Calculated properties

crystal & space group & functional & result \\
\hline
RbCu2SnF8 & P-1 & DFT (r2SCAN) & net magnetic moment μ 0.1 μB per atom \\
TcAlSi & P4/nmm & DFT (r2SCAN) & electron effective mass 0.63 m0 \\
LaScNi2Ge2 & P-3m1 & DFT (r2SCAN) & 400–700 nm absorption cross section per volume of a sphere in water in the small-particle limit 15 μm²/μm³; 700–1350 nm absorption cross section per volume of a sphere in water in the small-particle limit 7.6 μm²/μm³ \\
NaMn3I8 & R-3m & r2SCAN+U+rVV10 & magnitude of m_s(Mn) with SOC 4.57 Bohr magnetons; net spin magnetic moment including spin–orbit interaction 14.14 μB per formula unit \\
Ni4GaSn & Pmc2_1 & DFT (r2SCAN) & E_f -0.2 eV per atom \\
BaPt2GaSn & P4/nmm & DFT (r2SCAN) & 5p orbital population per Ba atom (occupied states) 6.0; mean energy of the filled barium 5p states measured from the Fermi level -13.40 eV; 5d orbital population per Pt atom (occupied states) 9.1; mean energy of the filled platinum 5d states measured from the Fermi level -3.25 eV; 4s orbital population per Ga atom (occupied states) 1.4; mean energy of the filled gallium 4s states measured from the Fermi level -6.29 eV \\
Mn3Rh4Ge & I4/mmm & DFT (r2SCAN) & bare intraband plasma frequency ħω_p 3.84 eV; minimum Drude plasma frequency over polarization directions 3.56 eV; lowest-energy plasmon 17.61 eV; solar absorptance at zero transmittance 46 %; VLT (10 nm film) 25 %; hyperbolic window width 0.00 eV \\
AmSiF7 & P2_1 & DFT (r2SCAN) & Am atomic magnetic moment μ(Am) 5.40 Bohr magnetons \\